Calculated properties

Within optB88-vdW, Nb2CuRh intermetallic (C2/m) (remark: doubtful: it includes the strain energy of another functional's geometry) is found to have an energy of mixing from NbRh and NbCu in the P2/m structure of -23.19 meV/atom.